{"compound": "trigonal VHfNbC3", "space_group": "P3m1, #156", "method": "GGA-PBEsol", "second-order elastic constant C33 [GPa]": 545.6, "second-order elastic constant C44 [GPa]": 234.3, "polycrystalline Poisson's ratio ν (Hill average)": 0.209, "v_L (polycrystal) [km s⁻¹]": 7.843, "aggregate shear-wave velocity V_S [km s⁻¹]": 4.757, "Debye temperature from elastic constants [K]": 711.5}
{"compound": "trigonal In6N5As", "space_group": "P31m, #157", "system": "As(In)^{×} center (site 1 of 3), simulation box of 36 atoms", "method": "HSE06 hybrid DFT", "computed HOMO-LUMO gap [eV]": 0.000}
{"compound": "orthorhombic IrIn3", "space_group": "Cmcm, #63", "system": "V(In)^{×} center (3-fold site), In-rich limit, 24-atom supercell", "method": "PET-MAD-S 1.6 (machine-learned potential)", "E_form [eV]": 1.52}
{"compound": "Ti4SnC2Se", "space_group": "P-6m2", "system": "(11-20) surface, 4.8 Å film", "method": "GGA-PBEsol", "density of states within about 0.2 eV of the Fermi energy [states/eV per atom]": 0.420}
{"compound": "Fe2TlSnO6", "space_group": "R3", "system": "Mn substituting for Fe (site 2 of 2), 1 in 8", "method": "r2SCAN meta-GGA", "a-axis lattice constant [Å]": 5.364, "c-axis lattice parameter [Å]": 14.22, "average of the 6 shortest interatomic distances from the doping site [Å]": 2.167, "relative change in volume per atom [%]": 0.347}
{"compound": "trigonal Zr8Al2C3N3", "space_group": "P-3m1, #164", "method": "GGA-PBEsol", "density of states within about 0.4 eV of the Fermi energy [states/eV per atom]": 0.279}
{"compound": "orthorhombic MgCd2S2Se", "space_group": "Imm2, #44", "system": "As(Se) center, 1/5 substitution", "method": "TM", "total magnetic moment per cell [Bohr magnetons]": 1, "maximum local spin moment [Bohr magnetons]": 0.265}
{"compound": "tetragonal Ti2TaSb", "space_group": "P4/mmm, #123", "system": "(110) slab, 7.3 Å thin film", "method": "SOGGA", "remark": "doubtful: it includes the strain energy of another functional's geometry", "specific surface energy [J/m^2]": 1.80}
{"compound": "orthorhombic Ba2SrMgSi2", "space_group": "Pmc21, #26", "method": "MACE-MPA-0 (machine-learned potential)", "atomic volume [Å³ per atom]": 31.5}
{"compound": "tetragonal Al2SiSe", "space_group": "I-42d, #122", "method": "GGA-PBEsol", "softest optical mode frequency at q = 0 (negative if unstable) [1/cm]": 87.73}
{"compound": "orthorhombic Ca2Ga2O5", "space_group": "Ima2, #46", "system": "Pb(Ga) center (6-fold site), 1/8 substitution", "method": "AK13", "computed HOMO-LUMO gap [eV]": 0.000}
{"compound": "rhombohedral AgCuF6", "space_group": "R-3, #148", "system": "(11-20) slab, 13.1 Å thin film", "method": "GGA-PBEsol", "magnetic moment [μB/atom]": 0.01}